| formula | system | functional | remark | isotropic component of the boron-11 hyperfine interaction [MHz] | dipolar hyperfine coupling T of ¹¹B (A∥ = a_iso + 2T) [MHz] | boron-11 quadrupole coupling constant (QCC) [MHz] | Voronoi spin population of the atom [electrons] |
|---|---|---|---|---|---|---|---|
| c-BN | Si_B, charge 0, spin 1/2, about C3v symmetry, nucleus: B with 4 N at 1.55 to 1.57 Å, 2.58 Å from the atom with the most spin, mean of 3 alike | PBEsol on HSE06 geometries | this charge is never the stable one; the cell is far too small for this state | -0.19 | 0.63 | 0.49 | 0.013 |